DFT results

compound	symmetry	system	theory	result
BaRuRhP2	I-4m2, no. 119	neutral Ru vacancy, 25-atom cell, from the pure elements	DFT (r2SCAN)	formation enthalpy 2.1 eV
ScRhPtSn(1 0 0) surface	I-4m2, no. 119	6.3 Å film	mBEEF	WF 4.1 eV